Ta2W5Mo (No. 55), neutral tantalum-site vacancy, pure-element reservoirs, 32-atom supercell by TM (remark: doubtful: it includes the strain energy of another functional's geometry) -> formation energy E_f 5.42 eV
AuCu4Sn (No. 216), neutral gold-site vacancy, pure-element reservoirs, 24-atom supercell by HSE06 hybrid DFT (remark: doubtful: it includes the strain energy of another functional's geometry) -> formation energy E_f 0.78 eV
In2Ga6AsSb7 (Cm), neutral Ga vacancy (site 5 of 6), 48-atom cell, from the pure elements by r2SCAN meta-GGA -> formation energy E_f 2.78 eV
Ca2Cu3ZnGa4 (P-4m2), neutral Zn-on-Ga antisite (site 1 of 3), 30-atom cell, from the pure elements by DFT (PBEsol) -> formation energy E_f 0.41 eV
Zr6AuSn (Pm-3), neutral Zr vacancy, 32-atom cell, from the pure elements by r2SCAN meta-GGA -> formation energy E_f 2.49 eV
Al2BP3 (No. 8), neutral aluminum-site vacancy (site 2 of 4), pure-element reservoirs, 72-atom supercell by r2SCAN meta-GGA (remark: doubtful) -> formation energy E_f 4.24 eV
Rb2Sn2O3 (No. 166), neutral rubidium-site vacancy (site 2 of 2), pure-element reservoirs, 28-atom supercell by DFT (PBEsol) -> formation energy E_f 2.65 eV
Mg3La4 (No. 65), neutral lanthanum-site vacancy (14-fold site), 28-atom simulation cell, Mg-rich chemical potentials by MACE-MPA-0 (machine-learned potential) -> formation energy E_f 1.27 eV
Ti9InAl2 (P4/mmm), neutral Al vacancy, 24-atom cell, from the pure elements by PET-OMAD-S (machine-learned potential) -> formation energy E_f 3.18 eV
NaSr2Ta3O9 (No. 164), neutral strontium on the tantalum site (site 1 of 2), pure-element reservoirs, 45-atom supercell by MS0 (remark: doubtful: it includes the strain energy of another functional's geometry) -> formation energy E_f 0.40 eV
Mg5Zn3O8 (No. 10), neutral oxygen-site vacancy (site 4 of 4), pure-element reservoirs, 32-atom supercell by MS0 (remark: doubtful: it includes the strain energy of another functional's geometry) -> formation energy E_f 5.78 eV
La2Pd3AuP4 (No. 115), neutral phosphorus on the palladium site (4-fold site), pure-element reservoirs, 40-atom supercell by HSE06 hybrid DFT (remark: doubtful: it includes the strain energy of another functional's geometry) -> formation energy E_f 2.58 eV
CsAcS2 (R3m), neutral Ac-on-Cs antisite, 28-atom cell, from the pure elements by r2SCAN+rVV10 -> formation energy E_f 1.59 eV
Cs2ScAgF6 (Fm-3m), neutral Ag vacancy, 40-atom cell, from the pure elements by r2SCAN meta-GGA -> formation energy E_f 1.70 eV
AgCu8In3 (No. 8), neutral copper-site vacancy (site 2 of 4), pure-element reservoirs, 36-atom supercell by DFT-LDA (remark: doubtful: it includes the strain energy of another functional's geometry) -> formation energy E_f 1.05 eV
Ti2N2O (P1), neutral N vacancy (site 4 of 6), 30-atom cell, from the pure elements by HSE06 hybrid DFT (remark: doubtful: it includes the strain energy of another functional's geometry) -> formation energy E_f 1.89 eV
CaZrF6 (No. 67), neutral calcium on the zirconium site, pure-element reservoirs, 32-atom supercell by r2SCAN+D3(BJ) (remark: doubtful: the cell's symmetry or starting geometry may have kept it from a lower structure) -> formation energy E_f 9.64 eV
Pb3SnS4 (Pm), neutral S vacancy (site 4 of 4), 32-atom cell, from the pure elements by HSE06 hybrid DFT (remark: doubtful: it includes the strain energy of another functional's geometry) -> formation energy E_f 1.88 eV
Rh3Pt (No. 139), neutral rhodium-site vacancy (site 2 of 2), 32-atom simulation cell, Pt-rich chemical potentials by MACE-MPA-0 (machine-learned potential) -> formation energy E_f 1.42 eV
Ti2Mn3Si (No. 194), neutral manganese-site vacancy, pure-element reservoirs, 36-atom supercell by DFT (PBEsol) -> formation energy E_f 2.47 eV
Mg3TiTa3N8 (No. 166), neutral tantalum on the magnesium site, pure-element reservoirs, 30-atom supercell by DFT (PBEsol) -> formation energy E_f -0.95 eV
HfNiZn11 (No. 2), neutral zinc-site vacancy (next to 2 Ni and 8 Zn), pure-element reservoirs, 26-atom supercell by DFT (PBEsol) -> formation energy E_f 1.06 eV
Ti3ZnN2 (No. 194), neutral zinc-site vacancy, pure-element reservoirs, 48-atom supercell by r2SCAN meta-GGA -> formation energy E_f 2.55 eV
Hf2Zr2C3O (No. 166), neutral hafnium-site vacancy, pure-element reservoirs, 32-atom supercell by r2SCAN+SOC (remark: doubtful: it includes the strain energy of another functional's geometry) -> formation energy E_f 7.00 eV